DFT results

Q: What does r2SCAN meta-GGA give for wurtzite AlN with Lu on 8.33% of the cation sites ((0001) film at +1% biaxial strain, one quasi-random Al44Lu4N48 cell, single domain) (remark: not checked against measurements)?
A: The piezoelectric tensor component e33 is 1.87 C m⁻², the piezoelectric tensor component e31 is -0.58 C m⁻², the piezoelectric tensor component e15 is -0.22 C m⁻² and the clamped-film piezoelectric coefficient e31,f is -1.26 C m⁻².